Computed values

r²SCAN+rVV10 predicts that a (20-1)-oriented surface of AgMg2InSe4 (space group Cm) has a surface energy of 0.5 J/m².
r²SCAN, from the Fermi surface gives Ti5Re4Al (space group P4/mmm) a mean plasma frequency of 4.81 eV.